DFT results

| Crystal | Space group | Case | Functional | Remark | Φ [eV] |
|---|---|---|---|---|---|
| NiSi | Pnma | free-standing 1.28 nm thick (100) film, 20 atomic layers, both faces Si-terminated and cut 0.87 Å above the next Ni layer | r2SCAN | this method missed its lab check on elements' work functions | 4.95 |